r²SCAN+rVV10 predicts that a (312) slab of HgTh2 (I4/mcm) has a work function of 3.5 eV.
r²SCAN+U predicts that Cr2O6Pd (P42/mnm) has a maximum on-site magnetic moment of 1.85 μ_B, a μ_0M_s of 0.53 T, an unsigned degree of spin polarisation at EF of 100 % and an energy of the lowest non-ferromagnetic order relative to the ferromagnetic state of 4 meV per magnetic atom.
Meep, on r²SCAN predicts that Ti3Nb2C4 (C2/m) has a wire-grid polarizer extinction ratio at 365 nm of 32.3 dB and a transmission of the wire grid at 365 nm of 65 %.
an independent-particle absorption spectrum (r²SCAN, shifted to HSE06's gap) gives orthorhombic GeS2 (Fdd2) (gap: HSE06, wavelength: 589, thickness: 500) a calculated absorption onset relative to the band gap of 0.09 eV, a refractive index at 589 nm of 2.38 and an optical anisotropy Δn (589 nm) of 0.059. In experiments on GeS2 (Fdd2), the refractive index is 2.25 (orthorhombic, single crystal, least principal value, yellow light).
r²SCAN+rVV10 gives InKTe2 (I4/mcm) a shear modulus G of 14 GPa and an elastic modulus of 34 GPa.
rev-vdW-DF2 predicts that Cs2CuO2 (I4/mmm) has a formation energy from the elements of -1.1 eV/atom.
hybrid DFT (HSE06) gives wurtsalt N2ZnZr (P3m1) a calculated direct gap Eg^dir of 3.92 eV.
derived from AMSET without the carriers' screening of phonons (r²SCAN's bands fitted to HSE06's, with spin-orbit coupling), and from the phonons' Boltzmann equation (r²SCAN) predicts that BaLu2O4 (Pnma) has a maximum n-type thermoelectric figure of merit at 900 K (κL scaled from 300 K) of 0.093.
hybrid DFT (HSE06) predicts that InMg2N4P (Pmn21) (temperature: 300) has a phonon thermal conductivity along c at 300 K from Boltzmann transport calculations with the HSE06 hybrid functional of 34.30 W m-1 K-1.
hybrid DFT (HSE06) gives Ag2Se2SnTe (Cmc21) a calculated band gap of 0.8 eV.
hybrid DFT (HSE06) predicts that AgCd2GaS4 (Cm) has a magnetic moment per atom of 0.0 Bohr magnetons per atom.
DFT (r2SCAN) gives the (112) surface of SrMgPt (Pnma) a work function of 3.1 eV.
DFT (r2SCAN) gives a (001) slab of IrNa4O5 (I4) (remark: may be polar) a surface energy γ of 0.4 J/m^2.
hybrid DFT (HSE06) predicts that Al4As4SeZn (R3m) has a calculated band gap of 2.1 eV.
r²SCAN+rVV10 gives ordered ZnTe0.2Se0.8 (P3m1) a bulk modulus B0 of 63 GPa.
DFT (r2SCAN) gives Ca3OZn (Cmcm) an average volume per atom of 23 Å^3/atom.